Calculated properties

crystal & case & functional & remark & transition level above valence band of 4H-SiC (0/-1) [eV] \\
\hline
O vacancy with added NH near the interface of nitrided SiO2 on the polar faces of 4H-SiC & 0.9 Å from interface 1 on the nitrided amorphous SiO2 side, Si face (0001) of 4H-SiC & TASK & one site in one model; one charge is only metastable; the passivant doesn't stay bonded at the defect; includes a wider rearrangement of the stack; the same calculation in HSE06 missed its lab check & 3.12 \\
extra carbon atom in an interstitial position near the Al2O3/SiC(0001) boundary (4H polytype) & 4.0 Å inside the a-Al2O3 layer from interface 2, the (000-1) C face of 4H-SiC, (1 Al, 2 O) bonding in the +2 charge state, 5 Al in the -4 charge state & HISS & one site in one model; a metastable level in HSE06; the glass itself may hold the carrier; includes a wider rearrangement of the stack; not converged with the cell's size; its depth differs with its charge; the same calculation in HSE06 missed its lab check & 3.32 \\